Simulation summary

[r2SCAN+rVV10 on rescaled rev-vdW-DF2 geometries] hydrogen interstitial in the subsurface region of NiAl(100) (Al-terminated), 1.5 × 10¹⁴ H atoms/cm², most stable position in the 2.15–4.3 Å depth range (remark: the same calculation in rev-vdW-DF2 missed its lab check on pure metals): relative energy vs. surface H = 1.33 eV